Simulation summary

We ran r²SCAN on Ca1 Nb1 O6 Sr1 Ti1 (space group #216) and found that its G is 98 GPa and its Young's modulus is 249 GPa.
We ran r²SCAN on C3 Cr2 Nb2 (space group #12) and found that its G is 152 GPa and its Young's modulus is 373 GPa.
We ran r²SCAN on Au7 Pt1 (space group #225) and found that its G is 27 GPa and its Young's modulus is 77 GPa.
When Ba1 Sb1 Te3 (space group #19) is calculated with r²SCAN, the G is 13 GPa and the Young's modulus is 34 GPa.
We ran r²SCAN on Al1 Ca3 Pt3 (space group #63) and found that its G is 32 GPa and its Young's modulus is 84 GPa.
When warwickite-type MgGaO(BO3) is calculated with r2SCAN+rVV10, the G is 83 GPa and the Young's modulus is 214 GPa.
We ran r2SCAN+rVV10 on As1 Pd1 Sn1 (space group #14) and found that its G is 40 GPa and its Young's modulus is 107 GPa.
We ran r²SCAN on Ca2HfO4 (space group Pbca) and found that its G is 67 GPa and its Young's modulus is 173 GPa.
When C1 N2 Ti3 (space group #164) is calculated with r²SCAN, the G is 206 GPa and the Young's modulus is 499 GPa.
When Mg1 O2 V1 (space group #166) is calculated with r2SCAN+U, the G is 121 GPa and the Young's modulus is 295 GPa.
When Ca2PbSnTe4 (space group R-3m) is calculated with r2SCAN+rVV10, the G is 26 GPa and the Young's modulus is 65 GPa.
We ran r2SCAN+rVV10 on Cu3 O19 Ta7 (space group #176) and found that its G is 48 GPa and its Young's modulus is 133 GPa.